compound  space group  method  calculated band-gap energy [eV]
yttrium gallium aluminum oxide Y3Ga3Al2O12  Ia-3d  HSE06 hybrid DFT  5.74